Computed values

Calculations on C-site Ca (Ca_C) in 4H-SiC in P63mc (4H polytype, hexagonal (h) C site, charge -1, 1 unpaired electron, Ca relaxed off the site, no free-carrier scattering, averaged over directions) with r2SCAN + T-matrix and Boltzmann transport (remark: this method missed its lab check on dopants that give free carriers; the defect's scattering is probably a little low; leaves out scattering by the defect's spin or reorientation; rough, as it's largely extrapolated to long waves; rough, as an atom is too loosely held to be harmonic; its structure depends on the supercell's size) yield a lattice thermal conductivity at 300 K (1e21 defects/cm³) of 51.6 W/(m K).
With r2SCAN + T-matrix and Boltzmann transport, we obtain for Hf-site Ca (Ca_Hf) in monoclinic HfO2 (defects of charge -2 at 1×10²⁰ cm⁻³, no scattering by free electrons or holes, mean over crystal directions) (remark: this method missed its lab check on dopants that give free carriers; the defect's scattering is probably a little low; the host's anharmonic force constants fit less well than usual) a lattice thermal conductivity at 300 K (free paths limited by boundaries to 20 nm) of 4.84 W/(m K), a lattice thermal conductivity at 300 K (free paths limited by boundaries to 100 nm) of 7.40 W/(m K) and a lattice thermal conductivity at 300 K (free paths limited by boundaries to 1000 nm) of 10.3 W/(m K).
Calculations on O-site F (F_O) in corundum (Al2O3) (q = -1, F relaxed off-site to a vacancy–interstitial-like geometry, no electron–phonon scattering, defect density 1e20 cm⁻³) with r2SCAN + T-matrix and Boltzmann transport (remark: this method missed its lab check on dopants that give free carriers; the defect's scattering is probably a little low) yield a lattice thermal conductivity at 300 K (perpendicular to c) of 26.0 W/(m K) and a lattice thermal conductivity at 300 K (along c) of 27.0 W/(m K).
Calculations on Ga-site Ta (Ta_Ga) in rhombohedral Ga1 In1 O4 Zn1 in R3m (ordered cell, q = +2, no phonon-electron scattering, n_def = 1e20 cm⁻³, isotropic average) with r2SCAN + T-matrix and Boltzmann transport (remark: this method missed its lab check on dopants that give free carriers; the defect's scattering is probably a little low; the real, disordered material conducts heat much less well) yield a lattice thermal conductivity at 300 K (free paths limited by boundaries to 20 nm) of 4.88 W/(m K), a lattice thermal conductivity at 300 K (free paths limited by boundaries to 100 nm) of 8.23 W/(m K) and a lattice thermal conductivity at 300 K (free paths limited by boundaries to 1000 nm) of 13.7 W/(m K).
With r2SCAN + T-matrix and Boltzmann transport, we obtain for Pt on Ga's site in beta-Ga2O3 in C2/m (octahedral Ga site, charge +1, no free-carrier scattering, 1e20 defects/cm³, averaged over directions) (remark: this method missed its lab check on dopants that give free carriers) a lattice thermal conductivity at 300 K (with only the defect's mass change) of 15.5 W/(m K).
Calculations on an Y substitutional (Y_C) in cubic C in Fd-3m (electrically neutral, paramagnetic with 1 unpaired e⁻) with HSE06 (partly with r2SCAN force constants) + T-matrix and Boltzmann transport (remark: the same calculation in r2SCAN missed its lab check; leaves out scattering by the defect's spin or reorientation; from a small supercell, whose images affect the defect strongly; rough, as an atom is too loosely held to be harmonic) yield a lattice thermal conductivity at 300 K (1e17 defects/cm³) of 2580 W/(m K), a lattice thermal conductivity at 300 K (1e18 defects/cm³) of 2360 W/(m K), a lattice thermal conductivity at 300 K (1e19 defects/cm³) of 1450 W/(m K) and a lattice thermal conductivity at 300 K (1e20 defects/cm³) of 401 W/(m K).
Calculations on Ga-site Na (Na_Ga) in Ga1 N1 (defects of charge -2, no scattering by free electrons or holes, mean over crystal directions) with r2SCAN + T-matrix and Boltzmann transport (remark: this method missed its lab check on dopants that give free carriers; the defect's scattering is probably a little low) yield a lattice thermal conductivity at 300 K (1e17 defects/cm³) of 240 W/(m K), a lattice thermal conductivity at 300 K (1e18 defects/cm³) of 238 W/(m K), a lattice thermal conductivity at 300 K (1e19 defects/cm³) of 217 W/(m K), a lattice thermal conductivity at 300 K (1e20 defects/cm³) of 133 W/(m K) and a lattice thermal conductivity at 300 K (1e21 defects/cm³) of 45.2 W/(m K).
With r2SCAN + T-matrix and Boltzmann transport, we obtain for Al-site Au (Au_Al) in Al1 N1 (charge state -2, free-carrier scattering neglected, defect concentration 1 × 10²⁰ cm⁻³) (remark: this method missed its lab check on dopants that give free carriers; the defect's scattering is probably a little low; may not be converged in the phonon mesh; rough, as an atom is too loosely held to be harmonic) a lattice thermal conductivity at 300 K (perpendicular to c) of 123 W/(m K) and a lattice thermal conductivity at 300 K (along c) of 123 W/(m K).
Calculations on zinc-blende AlAs in F-43m with PBEsol (partly with r2SCAN force constants) + Boltzmann transport (3- and 4-phonon and isotope scattering) (remark: only informally compared with measurements) yield a lattice thermal conductivity at 300 K (free paths limited by boundaries to 20 nm) of 8.18 W/(m K), a lattice thermal conductivity at 300 K (free paths limited by boundaries to 100 nm) of 21.4 W/(m K) and a lattice thermal conductivity at 300 K (free paths limited by boundaries to 1000 nm) of 47.7 W/(m K).
With PBEsol (partly with r2SCAN force constants) + T-matrix and Boltzmann transport, we obtain for the C interstitial (C_i) in cubic BN (charge state +1, 1 unpaired electron, free-carrier scattering neglected) (remark: the same calculation in r2SCAN missed its lab check on dopants that give free carriers; the defect's scattering is probably a little low; leaves out scattering by the defect's spin or reorientation; from a small supercell, whose images affect the defect strongly) a lattice thermal conductivity at 300 K (1e17 defects/cm³) of 866 W/(m K), a lattice thermal conductivity at 300 K (1e18 defects/cm³) of 844 W/(m K), a lattice thermal conductivity at 300 K (1e19 defects/cm³) of 702 W/(m K), a lattice thermal conductivity at 300 K (1e20 defects/cm³) of 377 W/(m K) and a lattice thermal conductivity at 300 K (1e21 defects/cm³) of 137 W/(m K).
Calculations on B-site As (As_B) in zinc-blende BP in F-43m (charge state 0, 1×10²⁰ defects per cm³) with r2SCAN + T-matrix and Boltzmann transport (remark: this method missed its lab check; rough, as its electronic state depends on the k-points) yield a lattice thermal conductivity at 300 K (free paths limited by boundaries to 20 nm) of 25.5 W/(m K), a lattice thermal conductivity at 300 K (free paths limited by boundaries to 100 nm) of 52.5 W/(m K) and a lattice thermal conductivity at 300 K (free paths limited by boundaries to 1000 nm) of 79.5 W/(m K).